gas-phase ion-pair formation e⁻ + SbH2(SMe) → SbH2⁺ + SMe⁻ + e⁻
functional: r2SCAN-D4//ωB97X-D3(BJ)
remark: not checked against measurements
thermodynamic energy threshold E_thr at 0 K: 9.45 eV